DFT results

- BaMnS6Si2 (space group #15), 300 K: r²SCAN κL along a 1.3 W m-1 K-1, lattice contribution to the b-axis thermal conductivity 1.0 W m-1 K-1, κL,c 1.8 W m-1 K-1
- Al4BaCaO8 (space group #44): r²SCAN position of the strongest Raman peak 464 cm^-1, area percentage of the strongest Raman peak 20, Raman scattering efficiency S of the strongest mode 11 ×10⁻⁹ per cm per sr, total Raman scattering efficiency 56 ×10⁻⁹ per cm per sr, mean optical dielectric constant 2.91
- MnP-type GePd: r²SCAN phonon energy ħω below which 50% of the resistivity ρ(77 K) arises 11 meV
- Ag3RbS2 (space group #12): r²SCAN+SOC (remark: The undoped crystal's own electrons and holes change the coefficient by 10 μV/K or more up to 10¹⁸ per cm³ at 600 K and up to 10¹⁹ at 900 K, and the second set's often at heavier doping and lower temperature too. Those values, of which some even have their sign reversed, hang on the gap, and on giving electrons and holes the same relaxation time. r2SCAN usually makes a gap too narrow. HSE06 gives these bands a gap of 1.15 eV) 300 K thermoelectric power (TEP) without doping -510 μV/K, 600 K thermoelectric power (TEP) without doping -260 μV/K, 900 K thermoelectric power (TEP) without doping -179 μV/K
- Hg3Rb2Te4 (space group #60), Hg 4f7/2 core-level photoemission: HSE06 core-level-to-VBM binding energy difference 98.48 eV
- GaO3Sc (space group #194): r²SCAN (remark: without LO-TO splitting) highest optical phonon frequency at Γ 692 cm^-1
- AuCl4Rb (space group #15), 300 K: r²SCAN+rVV10 lattice thermal conductivity along the a axis within a single 100 nm grain 0.48 W m-1 K-1, b-axis lattice thermal conductivity of a single 100 nm grain 0.42 W m-1 K-1, intragrain lattice thermal conductivity along c for a grain size of 100 nm 0.38 W m-1 K-1
- AgBa4O12Sb3 (space group #229), hole carriers: r²SCAN+SOC (remark: The undoped crystal's own electrons and holes change the coefficient by 10 μV/K or more up to 10¹⁹ per cm³ at 600 K and up to 10²⁰ at 900 K, and the second set's often at heavier doping and lower temperature too. Those values, of which some even have their sign reversed, hang on the gap, and on giving electrons and holes the same relaxation time. r2SCAN usually makes a gap too narrow. HSE06 gives these bands a gap of 1.23 eV) maximum power factor divided by relaxation time at room temperature with a Seebeck coefficient magnitude of at least 100 μV/K 12 ×10¹⁰ W/(m K² s)
- Rb2AgTaS4 (space group Fddd), electrons: HSE06+SOC Seebeck coefficient at 600 K and a carrier concentration of 1e+18 cm⁻³ -754 μV/K, Seebeck coefficient at 600 K and a carrier concentration of 1e+19 cm⁻³ -556 μV/K, Seebeck coefficient at 600 K and a carrier concentration of 1e+20 cm⁻³ -357 μV/K, Seebeck coefficient at 600 K and a carrier concentration of 1e+21 cm⁻³ -156 μV/K
- AgO8ScSe2 (space group #12), n-type carriers: r²SCAN+SOC (S²σ/τ)_max at room temperature 6.9 ×10¹⁰ W/(m K² s), (S²σ/τ)_max at T = 600 K 20 ×10¹⁰ W/(m K² s), (S²σ/τ)_max at T = 900 K 32 ×10¹⁰ W/(m K² s)
- O6Se2Te (space group #14): r²SCAN (remark: has imaginary modes; without LO-TO splitting) highest optical phonon frequency at Γ 819 cm^-1
- ordered Ge0.5Si0.5S2 (space group #82): r²SCAN powder d_eff 17.3 pm/V, maximum SHG coefficient d for parallel pump and harmonic polarizations 23.6 pm/V, Miller δ 0.241 pm/V
- BCuO2 (space group #122): r²SCAN+SOC (remark: The undoped crystal's own electrons and holes change the coefficient by 10 μV/K or more up to 10¹⁹ per cm³ at 900 K, and the second set's often at heavier doping and lower temperature too. Those values, of which some even have their sign reversed, hang on the gap, and on giving electrons and holes the same relaxation time. r2SCAN usually makes a gap too narrow. HSE06 gives these bands a gap of 2.85 eV; The holes are so heavy that they may hop rather than move in bands, which the calculation assumes) thermopower S (undoped, a direction, 900 K) -553 μV/K, intrinsic Seebeck coefficient along the c axis at 900 K -576 μV/K
- As2Ru2Sr (space group #139): r²SCAN Tc (μ* = 0.10) 0.18 K, Tc (μ* = 0.16) 0.00 K
- Be3Ge3Mn4O12Se (space group #218): r²SCAN+U and HSE06 maximum thickness-shear-mode (TSM) coupling coefficient k² 0.5 %, maximum clamped-film piezoelectric constant e31,f 0.14 C/m², maximum energy harvesting figure of merit 0.32 GPa
- BaMo3Te3 (space group #176): r²SCAN+rVV10 (remark: without LO-TO splitting) highest optical phonon frequency at Γ 265 cm^-1
- α-O2Pb (space group #60): r²SCAN density of states at the Fermi level with spin-orbit coupling 0.02 per eV per atom
- BeLa3S7Sc (space group #173): r²SCAN 298 K rms displacement ⟨u_c²⟩^(1/2) of lanthanum atoms 0.108 Å, rms displacement of La perpendicular to c at 298 K 0.090 Å, 298 K rms displacement ⟨u_c²⟩^(1/2) of beryllium atoms 0.096 Å, rms displacement of Be perpendicular to c at 298 K 0.106 Å, 298 K rms displacement ⟨u_c²⟩^(1/2) of scandium atoms 0.077 Å, rms displacement of Sc perpendicular to c at 298 K 0.091 Å
- PdSe2 (space group P21/c), at 600 K: r²SCAN+rVV10 frequency at which the normalised accumulated lattice thermal conductivity reaches 50% 45 cm^-1, frequency at which the normalised accumulated lattice thermal conductivity reaches 90% 159 cm^-1
- Ni5O8 (space group R-3m): r²SCAN+U and HSE06 high-frequency dielectric constant ε∞ 7.14, ε_ion 3.44, n 2.67, optical anisotropy Δn 0.933, reflectivity below the band gap 0.207, αel 21.4 Å³ per formula unit
- CoFeS2 (space group #39), 300 K: r²SCAN+rVV10 cubic force at classical thermal amplitudes (% of harmonic) 20, percentage contribution of four-phonon processes to the scattering of heat-carrying phonons 15, wave-like tunneling share of κL in percent 1
- Bi2Ni4Sb2Ti3 (space group #121): r²SCAN (remark: signs depend on the cell's orientation) linear EO (Pockels) coefficient r41 0.44 pm/V, linear EO (Pockels) coefficient r63 0.41 pm/V
- F6LiTl3 (space group #225): r²SCAN one-dimensional rms displacement of Li atoms at 298 K 0.150 Å, one-dimensional rms displacement of Tl atoms at 298 K 0.146 Å, one-dimensional rms displacement of F atoms at 298 K 0.165 Å
- BaO6PbSi2 (space group #63), n-type carriers: HSE06+SOC Seebeck coefficient at room temperature and a carrier concentration of 1e+18 cm⁻³ -631 μV/K, Seebeck coefficient at room temperature and a carrier concentration of 1e+19 cm⁻³ -433 μV/K, Seebeck coefficient at room temperature and a carrier concentration of 1e+20 cm⁻³ -237 μV/K, Seebeck coefficient at room temperature and a carrier concentration of 1e+21 cm⁻³ -59 μV/K